Hf2WIrO8 in Cmmm was studied in optB86b-vdW (remark: doubtful), where its maximum spin magnetic moment on a single atom equals 0.149 μB. In2MnHf2S6 in C2/m was studied in HSE12s, where its maximum spin magnetic moment on a single atom equals 4.549 μB. Within DFT-PBEsol, the (11-20) surface of chromium gallium carbide in R-3m (slab thickness = 5.7 Å) (remark: doubtful: differences from other cells or methods may come from unequal k-meshes, smearings or other settings) is found to have a maximum spin magnetic moment on a single atom of 1.787 μB. The (100) surface of Co2Ge3O8 in C2/m (slab thickness = 4.8 Å) was studied in DFT-PBEsol, where its maximum spin magnetic moment on a single atom equals 2.333 μB. Cl substituting for O (next to 3 Co and 1 Cu) in Cu2CoCrO4 in C2/m (1 in 16) was studied in optB88-vdW, where its maximum spin magnetic moment on a single atom equals 2.642 μB. Within N12, a 2D sheet of Sn2NiF6 is found to have a maximum spin magnetic moment on a single atom of 1.625 μB. Within HLE16, HgCoC4N4Se4 in P1 is found to have a maximum spin magnetic moment on a single atom of 2.564 μB. Lu6IrO12 in R-3 was studied in mBEEF, where its maximum spin magnetic moment on a single atom equals 1.592 μB.